Within WC, tetragonal IrAsO4 [I41md, #109] (remark: doubtful: it includes the strain energy of another functional's geometry) is found to have a formation enthalpy of -0.92 eV atom⁻¹.
cubic AgSF6 [Fm-3m, #225] was studied in rSCAN (remark: doubtful: it includes the strain energy of another functional's geometry), where its formation enthalpy equals -1.43 eV atom⁻¹.
triclinic AgYNa2I5Br [P1, #1] was studied in DFT-r2SCAN, where its formation enthalpy equals -1.50 eV atom⁻¹.
Within DFT-HSE06, orthorhombic SnKH [Ama2, #40] is found to have a formation enthalpy of -0.19 eV atom⁻¹.
Within revTPSS, MnCo3Se4 [P-43m] (remark: doubtful: it includes the strain energy of another functional's geometry) is found to have a formation enthalpy of 0.00 eV atom⁻¹.
Within DFT-r2SCAN, rhombohedral InSc2N [R-3m, #166] is found to have a formation enthalpy of -1.35 eV atom⁻¹.
CaZn2 [Imma] was studied in DFT-PBEsol, where its formation enthalpy equals -0.28 eV atom⁻¹. Measurements on it find a formation enthalpy of -22.5 kcal/mol (298 K).
Within DFT (LDA), monoclinic Bi2Sc6PS3 [C2/m, #12] is found to have a formation enthalpy of -1.59 eV atom⁻¹.
monoclinic GeSi4C [Cm, #8] was studied in mBEEF, where its formation enthalpy equals 0.19 eV atom⁻¹.
Within DFT-r2SCAN, Zn2PdPt3Si4 [C2] is found to have a formation enthalpy of -0.50 eV atom⁻¹.
Within PET-MAD-S 1.6 (machine-learned potential), Ti4N3 [I4/mmm] is found to have a formation enthalpy of -1.84 eV atom⁻¹.
InAl4N5 [I-4m2] was studied in MACE-MPA-0 (machine-learned potential), where its formation enthalpy equals -1.13 eV atom⁻¹.
Within SevenNet-0 (machine-learned potential), K2BiOF5 [I4mm] is found to have a formation enthalpy of -2.11 eV atom⁻¹.
Within DFT-HSE06, orthorhombic CuIrZr4 [Cmmm, #65] is found to have a formation enthalpy of -0.44 eV atom⁻¹.
monoclinic AlGa2AsSe3 [Cm, #8] was studied in MS2, where its formation enthalpy equals -0.62 eV atom⁻¹.
tetragonal CuTiZr [P4/nmm, #129] was studied in DFT-r2SCAN, where its formation enthalpy equals -0.12 eV atom⁻¹.
Within DFT (LDA), monoclinic SnCa2SeS2 [C2, #5] is found to have a formation enthalpy of -1.66 eV atom⁻¹.
rhombohedral PbBaO3 [R-3, #148] was studied in optB88-vdW, where its formation enthalpy equals -1.98 eV atom⁻¹.
Al8As3N5 [I-4m2] was studied in DFT-PBEsol, where its formation enthalpy equals -0.69 eV atom⁻¹.
Within DFT-PBEsol, monoclinic ZnCa3O4 [Pm, #6] is found to have a formation enthalpy of -2.54 eV atom⁻¹.
In4GaP5 [I-4] was studied in optB86b-vdW (remark: doubtful: it includes the strain energy of another functional's geometry), where its formation enthalpy equals -0.23 eV atom⁻¹.
tetragonal Al2CS [P-4m2, #115] was studied in DFT-PBEsol, where its formation enthalpy equals -0.53 eV atom⁻¹.
rhombohedral Pd3Ca2Ge [R-3m, #166] was studied in SCAN, where its formation enthalpy equals -0.87 eV atom⁻¹.
SnCdSe2 [P-4m2] was studied in DFT-r2SCAN, where its formation enthalpy equals -0.42 eV atom⁻¹.